DFT results

TlAc4Te3 (I4/mmm)
functional: r2SCAN+rVV10
bulk modulus: 52 GPa

Li2AgSn (F-43m)
functional: r²SCAN
magnetic moment: 0.00 μB per atom

CdGdIn2 (Cmcm), (2 2 1) surface plane
functional: r²SCAN
work function: 3.88 eV

Ta2SiC (P63/mmc), dilute Ge solute
functional: r²SCAN
heat of solution of Ge: -0.04 eV
heat of solution of Ge at saturation: -0.04 eV
change of volume by one atom of Ge: 1.3 Å³

AuZn2Zr (Fm-3m)
functional: r²SCAN
theoretical band gap: 0.00 eV

Ge2SiSn (I-42d)
functional: the study of doping limits (r2SCAN, against HSE06's band edges)
n-type doping limit below the conduction-band bottom: -0.33 eV
p-type doping limit above the valence-band top: -1.38 eV

Zn4Te3Se (I-42m)
functional: r2SCAN+rVV10
bulk modulus: 56 GPa

beta-bismuth orthoniobate, Ag_i center
functional: the study of a defect (r2SCAN, against HSE06's band edges)
defect's formation energy in mid-gap, under the growth that favours it: 2.17 eV
interstitial's formation energy in mid-gap, from its element: 2.17 eV

Ca2Pd2Sb (C2/c), (1 1 0) surface plane
functional: r²SCAN
surface energy: 0.94 J/m²

stannite Cu2SiTe4Zn (I-42m)
functional: HSE
volume: 26.9 Å³ per atom

FeMnZr (Cmcm)
functional: r²SCAN
largest atomic moment: 3.10 μB
magnetisation: 0.98 T
size of the spin polarisation at Fermi level: 32 %
lead of parallel spins over the best other order: 7 meV per magnetic atom

SrAg6Si2 (P4/mmm)
functional: r2SCAN+rVV10
magnetic moment: 0.00 μB per atom

aluminium monoselenide (AlSe) (P63/mmc)
functional: HSE
theoretical least direct gap: 2.91 eV

Ag8Hg3Sn4WSe16 (P1), (100) surface
functional: r2SCAN+rVV10
surface energy: 0.26 J/m²

MgO10P2Rb2W (P1), (0 0 1) surface plane, on: cation
functional: r²SCAN
adsorption energy of NH3 on a metal or metalloid ion: -1.33 eV

Bi3S6Si (Cmc21)
functional: r2SCAN+rVV10
volume: 24.7 Å³ per atom

O22Sn5W8 (P63/m), (10-11) surface plane
functional: r²SCAN
remark: may be polar
surface energy: 0.81 J/m²

Bi8In4Nb3O28Tc (P1)
functional: r²SCAN
volume: 14.4 Å³ per atom

Ca3Hf4O12Sr (Pm)
functional: HSE
theoretical least direct gap: 6.08 eV
theoretical band gap with spin-orbit coupling: 6.01 eV

PZT 40/60 (Pb5Zr2Ti3O15) (Pmm2), Cl_i center
functional: r2SCAN, against HSE06's band edges
defect's acceptor level, above the valence-band top: 0.81 eV
defect's deepest level, from the nearer band edge: 0.81 eV

Ti(SeO3)2 (P-3), no spin
functional: r²SCAN
formation energy: -1.60 eV per atom

BaCu2Te2 (Pnma)
functional: r2SCANh
theoretical least direct gap: 1.34 eV
theoretical band gap with spin-orbit coupling: 1.19 eV
density: 6.65 g/cm³
energy above competing phases: 3 meV/atom

Zr2O (P312)
functional: GGA-PBEsol
shear modulus: 85 GPa
Young's modulus: 218 GPa

AlBa2Ge2 (Immm), (2 3 1) surface plane
functional: r²SCAN
work function: 2.69 eV

Al3Pu2Si4 (Cmce), (0 4 1) surface plane
functional: r²SCAN
surface energy: 1.15 J/m²

Th3P4-type La3Te4, V_La^{0} center
functional: r2SCAN+rVV10
change of the net moment by a vacancy: 0.00 μB

delafossite AgLuO2, V_O^{0} center
functional: HSE
change of the net moment by a vacancy: 0.00 μB

Ga4Mg2Nd (Immm)
functional: r²SCAN
bulk modulus: 64 GPa

CuNi5Si3 (P63/mcm), (10-10) surface plane, without spin polarization
functional: r²SCAN
surface energy: 1.70 J/m²

AuO2Pb (P-1)
functional: r²SCAN
density-of-states mass of the electrons: 0.90 mₑ
density-of-states mass of the holes: 0.89 mₑ
mean hole mass in r2SCAN: 0.68 mₑ
electrons' least distance to the next band, among the states near their edge: 2.49 eV
electron mass in the lightest direction: 0.24 mₑ
electron mass in the heaviest direction: 2.51 mₑ

Mn5Ni8Sn3 (R-3m)
functional: r²SCAN
magnetic moment: 1.43 μB per atom

Cs2F4OTe (Cmcm), (0 1 0) surface plane
functional: r2SCAN+rVV10
surface energy: 0.18 J/m²